non-crystalline InGaZnO4, In atom (neighbours O at 2.13, 2.17, 2.18, 2.25, 2.32 and 2.50 Å; nearest metal Zn at 3.06 Å; 4.35 Å from the defect) at an O vacancy (charge +1; the missing O was bonded to 1 In, 1 Ga and 2 Zn; nearest metals Zn at 1.6 Å, Ga at 1.9 Å, Zn at 2.3 Å, In at 3.0 Å and Ga at 3.2 Å) by LAK on r2SCAN geometries (remark: a learned potential made the glass; the structure isn't a minimum in HSE06; this form is never the stable one in HSE06) -> s contribution to the local spin moment in the PAW sphere 0.002 electrons, p-projected spin density integrated over the atomic PAW sphere 0.000 electrons, l = 2 spin population in the atom's PAW augmentation sphere 0.000 electrons
amorphous oxide with a metal composition of In:Ga:Zn = 3:2:1, In atom (neighbours O at 2.14, 2.15, 2.15, 2.19, 2.25 and 2.27 Å; nearest metal Zn at 2.97 Å; 2.95 Å from the defect) at interstitial H (charge 0; as H on metal; nearest metals Zn at 1.7 Å, Ga at 2.5 Å, In at 2.8 Å, Ga at 2.9 Å and In at 2.9 Å) by r²SCAN (remark: a learned potential made the glass; this form is never the stable one in HSE06) -> s contribution to the local spin moment in the PAW sphere -0.002 electrons, p-projected spin density integrated over the atomic PAW sphere -0.002 electrons, l = 2 spin population in the atom's PAW augmentation sphere 0.000 electrons
amorphous In-Ga-Zn oxide (In:Ga:Zn = 10:1:1), In atom (neighbours O at 2.12, 2.13, 2.15, 2.19 and 2.37 Å; nearest metal In at 3.38 Å; 2.23 Å from the defect) at an O vacancy (charge +1; the missing O was bonded to 3 In; nearest metals In at 1.7 Å, In at 2.2 Å, In at 2.3 Å, In at 3.2 Å and In at 3.6 Å) by HSE06 on r2SCAN geometries (remark: a learned potential made the glass; this form is never the stable one in HSE06) -> s contribution to the local spin moment in the PAW sphere 0.009 electrons, p-projected spin density integrated over the atomic PAW sphere 0.010 electrons, l = 2 spin population in the atom's PAW augmentation sphere 0.007 electrons
non-crystalline Ga2O3, Ga atom (neighbours O at 1.84, 1.89, 1.95, 1.97 and 2.20 Å; nearest metal Ga at 2.74 Å; 4.44 Å from the defect) at an O vacancy (charge +1; the missing O was bonded to 3 Ga; nearest metals Ga at 1.7 Å, Ga at 1.9 Å, Ga at 2.1 Å, Ga at 3.0 Å and Ga at 3.5 Å) by HSE06 on r2SCAN geometries (remark: a learned potential made the glass; this form is never the stable one in HSE06) -> s contribution to the local spin moment in the PAW sphere 0.004 electrons, p-projected spin density integrated over the atomic PAW sphere 0.004 electrons, l = 2 spin population in the atom's PAW augmentation sphere 0.001 electrons
amorphous oxide with a metal composition of In:Ga:Zn = 1:1:2, Zn atom (neighbours O at 1.89, 1.94 and 2.02 Å; nearest metal In at 3.04 Å; 1.84 Å from the defect) at an O vacancy (charge +1; the missing O was bonded to 2 In and 2 Zn; nearest metals Zn at 1.8 Å, In at 2.2 Å, In at 2.5 Å, Zn at 2.6 Å and Ga at 3.3 Å) by HSE06 on r2SCAN geometries (remark: a learned potential made the glass; this form is never the stable one in HSE06) -> s contribution to the local spin moment in the PAW sphere 0.031 electrons, p-projected spin density integrated over the atomic PAW sphere 0.035 electrons, l = 2 spin population in the atom's PAW augmentation sphere 0.012 electrons
amorphous oxide with a metal composition of In:Ga:Zn = 1:1:4, O atom (neighbours Zn at 1.90 Å (which has 3 O), Zn at 1.95 Å (4 O), In at 2.14 Å (6 O); 2.79 Å from the defect) at an O vacancy (charge +1; the missing O was bonded to 1 In and 3 Zn; nearest metals Zn at 1.7 Å, Zn at 1.7 Å, Zn at 1.9 Å, In at 2.4 Å and Ga at 3.6 Å) by HSE06 on r2SCAN geometries (remark: a learned potential made the glass; this form is never the stable one in HSE06) -> s contribution to the local spin moment in the PAW sphere 0.008 electrons, p-projected spin density integrated over the atomic PAW sphere 0.073 electrons
amorphous oxide with a metal composition of In:Ga:Zn = 2:3:1, O atom (neighbours Ga at 1.85 Å (which has 4 O), Ga at 1.88 Å (3 O), In at 2.12 Å (5 O); 3.18 Å from the defect) at an O vacancy (charge +1; the missing O was bonded to 2 Ga and 1 Zn; nearest metals Ga at 1.8 Å, Zn at 2.1 Å, Ga at 2.2 Å, Zn at 2.8 Å and Ga at 3.2 Å) by LAK on r2SCAN geometries (remark: a learned potential made the glass; it may ionize in a larger cell; this form is never the stable one in HSE06) -> s contribution to the local spin moment in the PAW sphere 0.010 electrons, p-projected spin density integrated over the atomic PAW sphere 0.044 electrons
amorphous In-Ga-Zn oxide (In:Ga:Zn = 2:1:1), In atom (neighbours O at 2.10, 2.13, 2.15, 2.22 and 2.23 Å; nearest metal Ga at 2.99 Å; 4.42 Å from the defect) at an O vacancy (charge +1; the missing O was bonded to 3 In; nearest metals In at 1.8 Å, In at 2.1 Å, In at 2.3 Å, In at 3.1 Å and Ga at 3.3 Å) by HSE06 on r2SCAN geometries (remark: a learned potential made the glass; it may ionize in a larger cell; this form is never the stable one in HSE06) -> s contribution to the local spin moment in the PAW sphere 0.012 electrons, p-projected spin density integrated over the atomic PAW sphere 0.007 electrons, l = 2 spin population in the atom's PAW augmentation sphere 0.001 electrons
amorphous Ga-Zn-O with Ga:Zn = 1:5, Zn atom (neighbours O at 1.86, 1.99, 2.05 and 2.11 Å; nearest metal Zn at 2.82 Å; 3.46 Å from the defect) at an O vacancy holding two H (charge +1; as two H on metals; the missing O was bonded to 2 Ga and 1 Zn; nearest metals Ga at 1.7 Å, Zn at 1.8 Å, Ga at 2.9 Å, Zn at 3.5 Å and Zn at 3.5 Å) by r²SCAN (remark: a learned potential made the glass; this form is never the stable one in HSE06) -> s contribution to the local spin moment in the PAW sphere 0.000 electrons, p-projected spin density integrated over the atomic PAW sphere 0.001 electrons, l = 2 spin population in the atom's PAW augmentation sphere 0.007 electrons
amorphous Ga-Zn-O with Ga:Zn = 1:1, O atom (neighbours Ga at 1.82 Å (which has 3 O), Zn at 1.88 Å (4 O), Zn at 1.93 Å (4 O); 3.35 Å from the defect) at an O vacancy (charge +1; the missing O was bonded to 2 Ga and 1 Zn; nearest metals Ga at 1.8 Å, Zn at 2.1 Å, Ga at 2.6 Å, Zn at 3.2 Å and Ga at 3.5 Å) by r²SCAN (remark: a learned potential made the glass; this form is never the stable one in HSE06) -> s contribution to the local spin moment in the PAW sphere 0.006 electrons, p-projected spin density integrated over the atomic PAW sphere 0.058 electrons
amorphous oxide with a metal composition of In:Ga:Zn = 1:4:1, Ga atom (neighbours O at 1.85, 1.87, 1.89, 2.00 and 2.17 Å; nearest metal Ga at 2.92 Å; 4.64 Å from the defect) at an O vacancy (charge +1; the missing O was bonded to 1 In, 2 Ga and 1 Zn; nearest metals Ga at 1.8 Å, In at 2.3 Å, Zn at 2.7 Å, Ga at 2.8 Å and Zn at 3.2 Å) by LAK on r2SCAN geometries (remark: a learned potential made the glass; this form is never the stable one in HSE06) -> s contribution to the local spin moment in the PAW sphere 0.007 electrons, p-projected spin density integrated over the atomic PAW sphere 0.005 electrons, l = 2 spin population in the atom's PAW augmentation sphere 0.001 electrons
amorphous Ga-Zn-O with Ga:Zn = 5:1, O atom (neighbours Ga at 1.84 Å (which has 4 O), Ga at 1.85 Å (3 O), Zn at 2.08 Å (4 O); 2.9 Å from the defect) at an O vacancy (charge +1; the missing O was bonded to 2 Ga and 1 Zn; nearest metals Ga at 1.9 Å, Ga at 2.0 Å, Zn at 2.5 Å, Ga at 3.0 Å and Ga at 3.2 Å) by HSE06 on r2SCAN geometries (remark: a learned potential made the glass; this form is never the stable one in HSE06) -> s contribution to the local spin moment in the PAW sphere 0.010 electrons, p-projected spin density integrated over the atomic PAW sphere 0.094 electrons